Calculated properties

Compound; Space group; System; Theory; Remark; Result
diamond cubic Si; -; Nb interstitial, M_tot = 2 μ_B at q = +1, M_tot = 1 μ_B at q = 0; HSE06; "the carrier changes its orbital on the way; such barriers missed their lab check, and real ones can be far lower"; "ΔE_b for e⁻ capture (Marcus), initial charge state +1 0.69 eV; Marcus barrier for valence-band hole capture by the 0 charge state 0.81 eV"
monoclinic HfO2; P2_1/c, #14; Ru incorporated on the Hf sublattice, N↑ − N↓ equivalent to 1 μB at q = -3 and 0 μB at q = -4, higher-lying local minimum at q = -3; HISS; "one charge is never the lowest (negative U); a lower electronic state was found; the carrier changes its orbital on the way; one vibration describes it poorly; the host also self-traps holes; such barriers missed their lab check, and real ones can be far lower"; Marcus barrier for valence-band hole capture by the -4 charge state 1.78 eV